First-principles data

* GaP (F-43m) with Sc on 3.12% of the Ga sites (7.7×10²⁰ cm⁻³), periodic array of neutral dopants, at the undoped r2SCAN lattice, no spin-orbit coupling: HSE06 on r²SCAN geometries (remark: not checked against measurements) lowest Sc d-level centroid in the CB, E − E_VBM 2.47 eV, minimum energy of the lowest Sc d level in the CB, measured from the valence band maximum 2.47 eV, lowest CB-resonant Sc d band top above the valence-band top 2.47 eV, electron filling of the lowest Sc d-derived level in the conduction band 0.0 %, Sc site-projected fraction of the lowest Sc d-like CB state 32 %